First-principles data

crystal & symmetry & lab value & functional & heat of formation [eV/atom] \\
\hline
La3Cr2N6 & I4/mmm, No. 139 & - & DFT-r2SCAN & -1.19 \\
BaSrZr2O3N2 & P4mm, No. 99 & - & DFT-r2SCAN & -2.69 \\
Y6NiAl2 & Fm-3m, No. 225 & - & DFT-r2SCAN & -0.14 \\
TlTaO3 & Pm-3m, No. 221 & - & r2SCANh & -2.38 \\
ScHfFe4 & F-43m & - & DFT-r2SCAN & -0.22 \\
KYS2 & R-3m, No. 166 & - & HSEsol & -2.12 \\
Cs2GaAlH6 & C2/m, No. 12 & - & DFT-r2SCAN & -0.29 \\
CsLiIn2Br6 & F-43m & - & DFT-r2SCAN & -1.31 \\
ZrMnCoPt & F-43m, No. 216 & - & DFT-r2SCAN & -0.61 \\
lithium orthothiogermanate & I-4, No. 82 & - & DFT-r2SCAN & -1.17 \\
NaBa4B3N6 & Im-3m & - & DFT-r2SCAN & -1.18 \\
LuBiSe3 & P2_1/m, No. 11 & - & vdW-DF3-opt2 & -1.06 \\
Ba2NiGe3 & P-62m, No. 189 & - & DFT-r2SCAN & -0.54 \\
Nb2RuB2 & P4/mbm, No. 127 & - & DFT-r2SCAN & -0.68 \\
LaAsTe & Pnma & - & DFT-r2SCAN & -1.50 \\
Cs3Pt2 & R-3c, No. 167 & - & r2SCAN+rVV10 & -0.12 \\
MgMn3Te4 & P6_3/mmc, No. 194 & - & DFT-r2SCAN & -0.66 \\
LiInGeO4 & Imma, No. 74 & - & DFT-r2SCAN & -1.91 \\
Na2Sn3Br8 & P-4m2 & - & r2SCAN+rVV10 & -1.07 \\
BeCoO2 & Pna2_1, No. 33 & - & r2SCAN+U & -2.11 \\
LiTiPdAl & F-43m & - & r2SCAN+rVV10 & -0.59 \\
CsCuFeF6 & C2/c, No. 15 & - & r2SCAN+U & -2.52 \\
SiO2 & I-42d & SiO2 (alpha quartz, P3121): formation enthalpy = -910.7 kJ/mol, or -3.146 eV/atom (single crystal, 298.15 K) & DFT-r2SCAN & -2.93 \\
SrAlSbTe4 & Imma & - & DFT-r2SCAN & -0.68 \\
ZnMnWBr7 & C2 & - & r2SCAN+U+rVV10 & -0.88 \\
RbBBrF3 & C2/m, No. 12 & - & r2SCAN+rVV10 & -2.71 \\
Lu2NbO5(OH) & P2/c, No. 13 & - & DFT-r2SCAN & -3.13 \\
ScTiBe4 & P-3m1, No. 164 & - & DFT-r2SCAN & -0.15 \\
LiMnFeF6 & R3, No. 146 & - & r2SCAN+U & -2.87 \\
VRe3B2 & Fmm2, No. 42 & - & DFT-r2SCAN & -0.42 \\
Ba7O4I6 & Cm, No. 8 & - & r2SCAN+rVV10 & -2.45 \\
rock-salt NaF & Fm-3m & formation enthalpy = -2.949 eV/atom (rock-salt) & DFT-HSE06 & -2.82 \\